DFT results

Q: What does LDA give for BiCl₆K₂Rb (Fm-3m)?
A: The average volume per atom is 35.0 Å3/atom.